Simulation summary

| crystal | symmetry | case | functional | remark | result |
|---|---|---|---|---|---|
| Sc$_{2}$FeIn (110) | P4/mmm, no. 123 | 6.7 Å film | PBEsol+SOC | - | DOS near E$_{F}$ (about ±0.2 eV) 1.430 states/eV per atom; maximum spin magnetic moment on a single atom 2.387 μ_B; highest atom-resolved orbital moment m$_{L}$ in absolute value 0.110 μ_B |
| Sn4GeSe10 | C2/m | - | rVV10 | - | lowest q = 0 optical phonon frequency ν$_{opt}$ (minus sign if imaginary) 23.24 cm⁻¹ |
| Sr$_{2}$GaSbP (010) | P2$_{1}$/m, no. 11 | 8.8 Å film | r²SCAN | - | ionization potential 4.0 eV |
| GaAlAs$_{2}$ (11$\bar{2}$0) | P$\bar{3}$m1, no. 164 | 9.4 Å film | LDA | doubtful: the cell's symmetry or starting geometry may have kept it from a lower structure | DOS near E$_{F}$ (about ±0.2 eV) 0.398 states/eV per atom |